First-principles data

compound	system	theory	remark	result
hydroxylated monoclinic HfO2(-111), with 2.3 terminal OH and 2.3 bridging OH per nm²	reaction O-H* + Si2Cl6 → O-Si(SiCl3)Cl2* + HCl (first ligand exchange; SiCl3 = trichlorosilyl), 1.31 nm² cell	ωB97M-V//r2SCAN+rVV10	r2SCAN+rVV10 missed its lab check on barriers; a higher saddle may lie on the way; the saddle may be that of another motion	Ea (relative to an intermediate) 0.85 eV; saddle-point energy relative to the separated reactants -1.38 eV; reverse activation barrier with an intermediate as starting state 1.60 eV; energetic span δE, max(Ej − Ei) with state j after state i, desorption included 1.35 eV
pristine Cu(111)	reaction CH3S* + H2O → MeSH + OH* at a full inhibitor layer of methanethiol (bound by MeSH → CH3S* + ½ H2; 6.1 per nm²), slab cell with a surface area of 1.48 nm²	optB88-vdW//r2SCAN+rVV10	r2SCAN+rVV10 missed its lab check on layers' densities and losses; a higher saddle may lie on the way; a lower path may exist	surface reaction barrier starting from the adsorbed state 0.89 eV; ETS − E(separated reactants) 0.62 eV
α-cristobalite SiO2(101) with 4.9 single silanols per nm²	reaction O-WCl4* + AlHMe2 → O-WHCl3* + AlMe2Cl (ligand swap with a co-reactant; following O-H* + WCl5 → O-WCl4* + HCl; the grafted W is bonded to one O and one OH of the surface), 1.63 nm² cell	r2SCAN+rVV10	not checked against measurements	barrier height referenced to the adsorbed state 0.19 eV; saddle-point energy relative to the separated reactants -1.49 eV; reverse barrier from the adsorbed products 0.32 eV; energetic span δE, max(Ej − Ei) with state j after state i, desorption included 1.15 eV
amorphous Al2O3 with 7.2 OH per nm², carrying the product of O-H* + RuO4 → O-RuO3(OH)*	reaction RuO3(OH)* + H2 → (RuO3(OH)·H2)* (with its H-H bond parted), 1.11 nm² cell	HSE06-D3(BJ)//r2SCAN+rVV10	not checked against measurements; its electronic state is in doubt; one patch of a glass that a learned potential made; the slab has a lower form	surface reaction barrier starting from the adsorbed state 0.14 eV
Cl/Ge(100)-(2×1) with Cl-Ge-Ge-Cl dimers	etch step (*Ge)2(*GeCl)GeCl + H2O(g) → (*Ge)2GeCl(OH) + *GeHCl (H2O breaking the Ge-Ge dimer bond), 1.28 nm² slab model	RPBE//r2SCAN+rVV10	r2SCAN+rVV10 missed its lab check on barriers	E_act (adsorbed reactants → TS) 1.57 eV; relative TS energy (separated reactants = 0) 1.78 eV; backward activation energy Ea,b 0.27 eV; overall barrier height (largest energy of any state relative to any preceding state) 1.78 eV
fluorinated β-Ga2O3(010), with 11.6 F per nm²	ligand transfer F* + AlCl(CH3)2 → CH3* + AlFCl(CH3), which hands CH3 to a top Ga atom (originally bonded to 3 F and 2 O; already with 1 CH3 in place of as many F), 1.37 nm² cell	rev-vdW-DF2//r2SCAN+rVV10	r2SCAN+rVV10 missed its lab check on barriers; a higher saddle may lie on the way; a lower path may exist; the barrier may be largely the molecule's release from another site; the surface is metastable, as it has a lower form	E(TS) − E(adsorbed state) 1.72 eV; transition-state energy vs. reactants at infinite separation 0.02 eV; reverse barrier from the adsorbed products 0.59 eV
amorphous Al3O3N	reaction Al-N + H2O → Al-OH + H-N of one molecule with one Al-N bond, at the bond with the lowest transition state found	r2SCAN+rVV10	barely checked against measurements; a learned potential made the glass; probably about 0.2 eV too low, to judge by coupled cluster on molecules; the search is unsure in glasses with a metal; the molecule may have easier ways to react	activation energy Ea from the lowest-energy pre-reaction state at the bond 0.47 eV
amorphous TiO2 surface with an OH density of 4.1 nm⁻²	reaction C2H5O* + H2 → EtOH + H* at a full inhibitor layer of ethanol (bound by EtOH + OH* → C2H5O* + H2O; 4.1 per nm²), slab cell with a surface area of 1.46 nm²	optB88-vdW//r2SCAN+rVV10	r2SCAN+rVV10 missed its lab check on layers' densities and losses; one patch of a glass that a learned potential made	surface reaction barrier starting from the adsorbed state 1.48 eV; ETS − E(separated reactants) 1.38 eV; reaction energy from the separated reactants to the adsorbed products 1.18 eV; overall energy change of reaction from isolated reactants to isolated products 1.69 eV; byproduct desorption energy, E_des 0.51 eV